formula	space group	system	functional	remark	result	experiment
Cs3SeO4H	P-43m, No. 215	-	mBJ	-	effective mass of electrons 1.06 m0	-
Sn4SSe2Te	P2/m, No. 10	-	PET-MAD-S 1.6 (machine-learned potential)	-	softest optical mode frequency at q = 0 (negative if unstable) -98.40 cm⁻¹	-
NiAl3	C2/m, No. 12	uniaxially strained by +2% along [100], zero transverse strain	PBEsol	-	average DOS within approximately ±0.2 eV of the Fermi level 0.480 states/eV per atom; average electron speed at the Fermi level 6.693 10⁵ m/s; strain energy per atom 2.134 meV per atom; σ (uniaxial, tension positive) 2.466 GPa	-
ZnTiPt6	P4/mmm	-	PBEsol	-	E_form -0.7 eV/atom	-
Rb4RuO4	C2/m, No. 12	+1.12% shear deformation between [100] and [010]	HSE06	-	softest optical mode frequency at q = 0 (negative if unstable) 71.31 cm⁻¹	-
Sc3Cu2Al	P4/mmm, No. 123	-	rSCAN	doubtful: it includes the strain energy of another functional's geometry	E_form -0.4 eV/atom	-
BaAuPb3	I4mm, No. 107	lattice parameters set to BaAuIn3 values	PET-OMat-S (machine-learned potential)	without LO-TO splitting	top zone-centre optical mode 150 cm⁻¹	-
GeSn2	P3m1, No. 156	-	r2SCAN	-	average DOS within approximately ±0.4 eV of the Fermi level 0.114 states/eV per atom	-
NaCl-type SrO	-	-	M05	-	calculated smallest valence-to-conduction band gap at the same k-point 6.161 eV	smallest direct gap = 5.79 eV (NaCl structure, 2 K, at X)
Ti2Zn	P-62m	on the lattice of Ti2Al	r2SCAN	-	mean NN distance 2.766 Å; average nearest-neighbor distance at the 12-coordinate Zn site 2.836 Å	-
SrPb2Te3	P-3m1, No. 164	-	r2SCAN	-	effective mass of electrons 0.20 m0	-
InAl3As4	I-42m, No. 121	-	PBE0	-	calculated band-gap energy 2.8 eV	-